Si: silicon with 1 N and 2 Si added, structure 2b1bec by PBEsol => energy from the start 0.35 eV
HfO2: monoclinic HfO2 with 2 N and 1 Si added, and 1 Hf and 1 O removed, structure c98f08 by PBEsol => energy from the start -0.23 eV